## SrCa6Pd3O12 (space group P2/c)
Meep, on r2SCAN with the gap of HSE06 results
polarization extinction ratio (PER) of the wire grid at 193 nm: 46.8 dB

## trigonal Zr4CN2Cl2 (space group P-3m1)
Meep, on r2SCAN+D4 results
polarization extinction ratio (PER) of the wire grid at 193 nm: 35.5 dB
pass-axis transmittance of the wire grid at 193 nm: 29 %

## orthorhombic CoFe2Te3 (space group Imm2)
Meep, on r2SCAN with the gap of HSE06 results
polarization extinction ratio (PER) of the wire grid at 193 nm: 39.4 dB
pass-axis transmittance of the wire grid at 193 nm: 26 %

## orthorhombic zinc tin nitride (space group Pna21)
Meep, on r2SCAN+rVV10 with the gap of HSE06 results
polarization extinction ratio (PER) of the wire grid at 193 nm: 35.6 dB
pass-axis transmittance of the wire grid at 193 nm: 27 %

## monoclinic ordered SrMg2In0.5Ga1.5N4 (space group P2/m)
Meep, on r2SCAN with the gap of HSE06 results
polarization extinction ratio (PER) of the wire grid at 193 nm: 46.2 dB
pass-axis transmittance of the wire grid at 193 nm: 27 %

## orthorhombic TiSe5 (space group Cmcm)
Meep, on r2SCAN+D4 results
polarization extinction ratio (PER) of the wire grid at 193 nm: 9.9 dB
pass-axis transmittance of the wire grid at 193 nm: 22 %

## pyrochlore Y2Ti2O7 (space group Fd-3m)
Meep, on r2SCAN with the gap of HSE06 results
polarization extinction ratio (PER) of the wire grid at 193 nm: 23.1 dB
pass-axis transmittance of the wire grid at 193 nm: 33 %

## Pd4GaTh2O3 (space group I4/mmm)
Meep, on r2SCAN results
polarization extinction ratio (PER) of the wire grid at 193 nm: 31.7 dB
pass-axis transmittance of the wire grid at 193 nm: 29 %

## orthorhombic MgGe3N4 (space group P212121)
Meep, on r2SCAN+rVV10 with the gap of HSE06 results
polarization extinction ratio (PER) of the wire grid at 193 nm: 36.9 dB
pass-axis transmittance of the wire grid at 193 nm: 23 %

## tetragonal SrMg2Ga2N4 (space group P4/m), gap: HSE06, wavelength: 193, period: 100, width: 30, height: 150
Meep, on r2SCAN with the gap of HSE06 results
polarization extinction ratio (PER) of the wire grid at 193 nm: 40.5 dB
pass-axis transmittance of the wire grid at 193 nm: 27 %

## tetragonal LaGd4Y3O8Te2F4 (space group P4mm)
Meep, on r2SCAN with the gap of HSE06 results
polarization extinction ratio (PER) of the wire grid at 193 nm: 41.2 dB
pass-axis transmittance of the wire grid at 193 nm: 29 %

## orthorhombic trinickel phosphide (space group Pnma)
Meep, on r2SCAN results
polarization extinction ratio (PER) of the wire grid at 193 nm: 26.1 dB
pass-axis transmittance of the wire grid at 193 nm: 28 %

## monoclinic FePdS (space group P21/m), gap: HSE06, wavelength: 193, period: 100, width: 30, height: 150
Meep, on r2SCAN results
polarization extinction ratio (PER) of the wire grid at 193 nm: 29.1 dB
pass-axis transmittance of the wire grid at 193 nm: 28 %

## monoclinic KNaGdScS4 (space group P21/c)
Meep, on r2SCAN with the gap of HSE06 results
polarization extinction ratio (PER) of the wire grid at 193 nm: 43.1 dB
pass-axis transmittance of the wire grid at 193 nm: 28 %

## PbHfO3 (space group I4/m)
Meep, on r2SCAN with the gap of HSE06 results
polarization extinction ratio (PER) of the wire grid at 193 nm: 35.4 dB
pass-axis transmittance of the wire grid at 193 nm: 23 %

## tetragonal palladium(II) oxide chloride (space group I41/amd), gap: G0W0, wavelength: 193, period: 100, width: 30, height: 150
Meep, on r2SCAN with the gap of G0W0@r2SCAN results
polarization extinction ratio (PER) of the wire grid at 193 nm: 31.7 dB
pass-axis transmittance of the wire grid at 193 nm: 28 %